* LiWSbO6 (space group Pbcn, orthorhombic): r2SCAN meta-GGA elastic constant C11 155 GPa, elastic constant C12 46.4 GPa, elastic constant C13 55.3 GPa, elastic constant C22 138 GPa, elastic constant C23 57.2 GPa, elastic constant C33 246 GPa
* C5H11MnNO6 (space group Cc, monoclinic): r2SCAN+U+rVV10 elastic constant C46 -5.9 GPa
* Zr5TaSi4 (space group P4/m, tetragonal): r2SCAN meta-GGA elastic constant C16 -1.0 GPa
* Ca2Mg2GeSi (space group P4mm, tetragonal): r2SCAN meta-GGA elastic constant C11 115 GPa, elastic constant C12 7.4 GPa, elastic constant C13 30.4 GPa, elastic constant C33 92.1 GPa, elastic constant C44 40.1 GPa, elastic constant C66 36.7 GPa